[r2SCAN] low-density non-crystalline InGaZnO4 (mass density 4.75 g/cm³), O atom (bonded to 1 In, 1 Ga and 1 Zn; 3.83 Å from the defect) at interstitial H (charge +1; as a hydroxyl; nearest metals Ga at 2.4 Å, Zn at 2.6 Å, Ga at 3.2 Å, In at 3.2 Å and Ga at 3.4 Å) (remark: such values missed their lab check; a learned potential made the glass; includes a lasting rearrangement of the glass): ¹⁷O quadrupole coupling C_Q (eQV_zz/h) = 5.11 MHz, quadrupole asymmetry parameter η = 0.22